Calculated properties

Crystal, Space group, Case, Functional, Remark, Result, experiment
SnSi7, Pm, +1.5% biaxial strain in the (100) plane, AM05, without LO-TO splitting, ω_max(Γ) 485 cm-1, -
CoNi₂Sn₆, P3̄m1, -, TPSS, -, density of electronic states g(E) within roughly 0.2 eV on either side of the Fermi level 0.448 states/eV per atom, -
AlFeNi₂, P4/mmm, -, PBE, without LO-TO splitting, ω_max(Γ) 322 cm-1, -
NaCl-type CdTe, -, -, PBEsol, -, single-crystal elastic constant C44 15.62 GPa; Poisson's ratio from the Hill-averaged bulk and shear moduli 0.330; polycrystalline longitudinal sound velocity 3.415 km/s; isotropic aggregate V_S 1.719 km/s; Debye temperature (elastic) 191.2 K, "CdTe (F-43m): Poisson's ratio = 0.4; CdTe (phase not stated): Debye temperature = 158 K (low-temperature limit); CdTe (zincblende, F-43m): longitudinal speed of sound = 3.4 km/s (300 K), transverse speed of sound = 1.7 km/s (300 K)"
Ta₂W, P3̄m1, -, LDA, -, lowest zone-center optical phonon frequency (negative if imaginary) 124.4 cm-1, -
PtS₂Se₂Sn, -, 2D sheet, rVV10, doubtful, E_vac − E_CBM 5.1 eV, -
Fe2SnPb, P-6m2, -, MACE-MPA-0 (machine-learned potential), -, Voigt–Reuss–Hill shear modulus 45.74 GPa; Young's modulus (Voigt–Reuss–Hill average) 118.3 GPa; single-crystal elastic constant C11 158.0 GPa; single-crystal elastic constant C12 81.88 GPa; single-crystal elastic constant C13 47.87 GPa; single-crystal elastic constant C33 187.3 GPa, -
ordered Hf₀.₂₅Zr₀.₂₅Ti₀.₅N, Pmmm, -, LDA, -, ΔH_f -2.4 eV/atom, -
B8 AlAs, -, -, GFN1-xTB (tight binding), doubtful: it relaxed to a cell whose proportions differ from the given one's by over 8%, Debye temperature (elastic) 297.7 K, "AlAs (sphalerite, F-43m): Debye temperature = 417 K"
ordered Sn₀.₅Ge₀.₅Se, R3̄m, uniaxial strain ε = +0.75% along [11̄00], PBE, -, c 20.31 Å; volumetric mass density 5.734 g cm⁻³; mean nearest-neighbour distance 2.900 Å; shortest center-to-vertex distance in the Sn coordination polyhedron 3.004 Å; longest Sn bond length in the first coordination shell 3.009 Å; mean lateral strain ε_lat -0.206 %, -
AlAs₃Ga₅P₃, Cm, uniaxial strain ε = +2% along [100], HSE06@PBE, -, computed electronic band gap 1.8 eV, -
NiAs-type ScTe, -, ε_biax = +1% in the (0001) plane, SCAN, -, density of electronic states g(E) within roughly 0.2 eV on either side of the Fermi level 0.670 states/eV per atom, -
wurtzite AsGa, P6₃mc, -, HSE06, -, computed lowest direct band-gap energy E_dir 0.967 eV, AsGa (F-43m): band gap = 1.4 eV (300 K)
Be₃CoO₄, I4̄2m, -, PET-OMat-S (machine-learned potential), -, single-crystal elastic constant C44 129.6 GPa; Poisson's ratio from the Hill-averaged bulk and shear moduli 0.264; polycrystalline longitudinal sound velocity 8.911 km/s; isotropic aggregate V_S 5.049 km/s; Debye temperature (elastic) 830.5 K, -
HgZn4S3Se2, R3m, -, PET-MAD-S 1.6+D3(BJ) (machine-learned potential), -, Voigt–Reuss–Hill shear modulus 26.49 GPa; Young's modulus (Voigt–Reuss–Hill average) 70.27 GPa; single-crystal elastic constant C11 101.9 GPa; single-crystal elastic constant C12 51.18 GPa; single-crystal elastic constant C13 42.79 GPa; single-crystal elastic constant C33 130.1 GPa, -
NbSe₂, -, "2D sheet, -2.4% in-plane uniaxial strain perpendicular to the shortest lattice vector", rSCAN, -, density of electronic states g(E) within roughly 0.2 eV on either side of the Fermi level 0.841 states/eV per atom, -